transition-state theory on r2SCAN+rVV10 gives the reaction OH* + Hhfac → hfac* + H2O (Hhfac = hexafluoroacetylacetone (enol)) on a-HfO2 with an OH site density of 6.7 sites/nm² (supercell area 1.19 nm², p_gas = 10 Pa) (remark: this method missed its lab check on sticking probabilities; one patch of a glass that a learned potential made; other bonds change too) a log10 of the net rate per site in s⁻¹ at 350 °C, ignoring competing reactions of 4.0 and a log10 of the net rate per site in s⁻¹ at 450 °C, ignoring competing reactions of 3.8.

transition-state theory on optB88-vdW//r2SCAN+rVV10 gives the reaction SiMe2(C2H4CF3)(NMe2) → C7H15F3NSi* + H* (by C-H scission, on the surface's metal atoms; SiMe2(C2H4CF3)(NMe2) = (dimethylamino)dimethyl(3,3,3-trifluoropropyl)silane) on TiN (100), bare (supercell area 1.16 nm², p_gas = 10 Pa) (remark: r2SCAN+rVV10 missed its lab check on sticking probabilities) a kB T² d ln k/dT for the reaction from the adsorbed state at 250 °C of 1.38 eV, a log10(k/s⁻¹) from the adsorbed state at 250 °C of -1.1, a log kb (base 10, backward reaction, s⁻¹) at 250 °C of 1.5 and a log10 of the reaction probability at 250 °C of -9.0.